Computed values

Formula, Space group, Case, Functional, A_iso(¹³C) [MHz], "Dipolar part of the ¹³C hyperfine interaction, (A∥ − A_iso)/2 [MHz]", Voronoi spin population of the atom [electrons], s-projected spin magnetization within the atom's PAW sphere [electrons], PAW-sphere p spin population of the atom [electrons]
diamond (carbon), -, "cobalt substitutional (Co(C)), charge -2, spin 3/2, about Td symmetry, nucleus: C with 4 C at 1.52 to 1.55 Å, 3.92 Å from the atom with the most spin, mean of 12 alike", HSE06 hybrid DFT, 7.55, 0.74, 0.015, 0.003, 0.009
3C-SiC, F-43m, "Co on Si's site, 3C polytype, charge -1, spin 2, about D2d symmetry, nucleus: C with 3 Si at 1.85 Å and 1 Co at 1.99 Å, 1.99 Å from the atom with the most spin, mean of 4 alike", HSE06 hybrid DFT, 8.88, 4.02, 0.179, 0.007, 0.085